r²SCAN run on Cs2NaAlP2 (space group Ibam, #72) finished: r2SCAN gap without the coupling = 1.82 eV
r²SCAN run on CaSi6N8 (space group Imm2, #44) finished: r2SCAN gap without the coupling = 3.70 eV
r²SCAN run on SrZnF4 (space group I4/mcm, #140) finished: r2SCAN gap without the coupling = 5.15 eV
r²SCAN run on Sc2Hf2O7 (space group C2/m, #12) finished: r2SCAN gap without the coupling = 5.00 eV